Calculated properties

CaPbO3 [Pnma] | DFT (r2SCAN) | mass density 7.17 g/cc | E_compound − E_competing phases 17 meV/atom | cohesive energy E_c 4.63 eV per atom
CoN (cobalt mononitride) [F-43m] | DFT (r2SCAN) | mass density 6.30 g/cc | E_compound − E_competing phases 119 meV/atom | cohesive energy E_c 4.65 eV per atom | electronic DOS g(E_F) 0.47 per eV per atom
Sr3Cu2Sc2O5S2 [I4/mmm] | DFT (r2SCAN) | mass density 4.83 g/cc | E_compound − E_competing phases 44 meV/atom | cohesive energy E_c 5.60 eV per atom
La3S4Br [Pnma] | r²SCAN+rVV10 | mass density 5.02 g/cc | E_compound − E_competing phases 34 meV/atom | cohesive energy E_c 5.78 eV per atom
Sc6Hf2N [Fm-3m] | DFT (PBEsol) | mass density 5.77 g/cc | E_compound − E_competing phases 148 meV/atom | electronic DOS g(E_F) 1.58 per eV per atom
LiTa6C6F2 [Pmma] | DFT (r2SCAN) | mass density 11.69 g/cc | E_compound − E_competing phases 70 meV/atom | cohesive energy E_c 7.62 eV per atom | electronic DOS g(E_F) 0.19 per eV per atom
V3P [I-4] | DFT (r2SCAN) | mass density 5.99 g/cc | E_compound − E_competing phases 16 meV/atom | cohesive energy E_c 5.07 eV per atom | electronic DOS g(E_F) 0.71 per eV per atom
ZnGaHfN3 [Cc] | DFT (PBEsol) | mass density 7.80 g/cc | E_compound − E_competing phases 91 meV/atom
V2SiO4 [Fd-3m] | DFT (r2SCAN) | mass density 4.66 g/cc | E_compound − E_competing phases -13 meV/atom | cohesive energy E_c 6.25 eV per atom
Zr9O10 [Amm2] | DFT (r2SCAN) | mass density 6.87 g/cc | cohesive energy E_c 7.19 eV per atom
ZnSc4N3 [P63/mmc] | DFT (r2SCAN) | mass density 4.39 g/cc | E_compound − E_competing phases 68 meV/atom | cohesive energy E_c 5.66 eV per atom | electronic DOS g(E_F) 0.38 per eV per atom
LuYO3 [P63/mmc] | DFT (r2SCAN) | mass density 7.08 g/cc | E_compound − E_competing phases 75 meV/atom | cohesive energy E_c 7.18 eV per atom